Computed values

crystal & space group & theory & remark & formation energy [eV per atom] \\
\hline
orthorhombic ordered Ga$_{0.5}$Al$_{0.5}$As & Pmc2$_1$, No. 26 & SCAN & doubtful: it includes the strain energy of another functional's geometry & -0.48 \\
orthorhombic BaYAgS$_3$ & Cmcm, No. 63 & PBEsol & - & -1.71 \\
In2Al5P3Sb4 & R3m & SevenNet-0 (machine-learned potential) & - & -0.24 \\
hexagonal Nb$_4$RuAlC$_2$ & P$\bar{6}$m2, No. 187 & r²SCAN & - & -0.54 \\
PtNiB2 & Pmn21 & PET-OMat-S (machine-learned potential) & - & -0.07 \\
monoclinic ordered Sr$_2$Zn$_{0.5}$Cd$_{0.5}$Bi$_2$ & Cm, No. 8 & SOGGA11 & - & -0.81 \\
cubic CrFeCoSn & F$\bar{4}$3m, No. 216 & PET-OMat-S (machine-learned potential) & - & 0.16 \\
rhombohedral ordered Cd$_{0.75}$Hg$_{0.25}$Se$_{0.25}$Te$_{0.75}$ & R3m, No. 160 & optB86b-vdW & doubtful: it includes the strain energy of another functional's geometry & -0.32 \\
trigonal PbSi$_4$C$_4$Sn & P3m1, No. 156 & r2SCAN-L & - & 0.19 \\
Mg2AsPSe6 & R3 & mBEEF & doubtful: it includes the strain energy of another functional's geometry & -0.62 \\
cubic PdIn$_2$ & Fm$\bar{3}$m, No. 225 & PBEsol & - & -0.41 \\
hexagonal Cd$_5$Ag & P$\bar{6}$m2, No. 187 & HSE06 & - & -0.04 \\
monoclinic B$_3$PAsSb & Cm, No. 8 & PBEsol & - & 0.03 \\
monoclinic ordered Ca$_2$MgSb$_{0.5}$As$_{0.5}$Bi & Cm, No. 8 & r²SCAN & - & -1.02 \\
NiAl2 & P-3m1 & SevenNet-l3i5 (machine-learned potential) & - & -0.31 \\
hexagonal SrCu$_3$Si$_2$ & P6/mmm, No. 191 & revTPSS & - & -0.17 \\
monoclinic Ag$_2$HgSnSTe$_3$ & Cm, No. 8 & LDA & doubtful: it includes the strain energy of another functional's geometry & -0.11 \\
tetragonal V$_3$Mo$_5$ & P4/mmm, No. 123 & LDA & doubtful: it includes the strain energy of another functional's geometry & -0.11 \\
orthorhombic La$_2$Ag$_3$Si & Pmm2, No. 25 & AM05 & - & -0.38 \\
Y2AuAg3 & P4mm & PET-OMat-S (machine-learned potential) & - & -0.50 \\
rhombohedral Sc$_2$Au$_2$C & R$\bar{3}$m, No. 166 & vdW-DF2 & doubtful: it includes the strain energy of another functional's geometry & -0.65 \\
SnPb5Si4Ge2 & Cm & SCAN & doubtful: it includes the strain energy of another functional's geometry & 0.28 \\
BaLa3Pd & Pm-3m & r²SCAN & - & -0.16 \\
tetragonal ordered Mg$_{0.5}$Cd$_{0.5}$Sc & P4/mmm, No. 123 & PBEsol & - & -0.19 \\